{"formula": "Zr2ZnAl", "sg": "#139", "case": "(100) surface, 10.7 Å thick film", "xc": "hybrid DFT (HSE06)", "work function [eV]": 3.87}
{"formula": "PtCu2Al", "sg": "I-4m2", "xc": "DFT (PBEsol)", "remark": "without LO-TO splitting", "highest zone-center phonon frequency [cm-1]": 290}